DFT results

formula; case; functional; remark; ²⁵Mg isotropic hyperfine coupling constant [MHz]; anisotropic ²⁵Mg hyperfine coupling constant b (A∥ = a + 2b) [MHz]
rock-salt magnesium oxide; lithium-lithium pair (Li_Mg–Li_Mg), charge 0, spin 1, about D2h symmetry, nucleus: Mg with 6 O at 2.04 to 2.12 Å, 2.1 Å from the atom with the most spin, mean of 4 alike; r2SCAN on HSE06 geometries; "HSE06, which gave the structure, may spread the hole too far; the isotropic part lacks core polarization"; 1.62; -0.23